Calculated properties

Q: What does PBEsol on HSE06 geometries give for a Ge substitutional on P (GeP) in ZB indium(III) phosphide (charge 0, spin 1/2, about C1 symmetry, nucleus: P with 4 In at 2.56 to 2.59 Å, 4.11 Å from the atom with the most spin) (remark: sensitive to the k-mesh; the isotropic part lacks core polarization; in a test radical the isotropic part was over 25% off the all-electron value)?
A: The isotropic hfcc a(³¹P) is 30.8 MHz and the ³¹P dipolar HFC A_dip (A∥ = A_iso + 2A_dip) is 21.6 MHz.